Calculated properties

Crystal & System & Theory & Remark & Impurity segregation energy with respect to the substitutional position in bulk Au (negative = attractive) [eV] \\
\hline
K impurity at the Σ7 (321)[-111] symmetric tilt grain boundary of face-centered cubic Au & substituting for Au 3.7 Å from the boundary plane, one solute atom per 0.95 nm² & r²SCAN & this method missed its lab check & -0.46 \\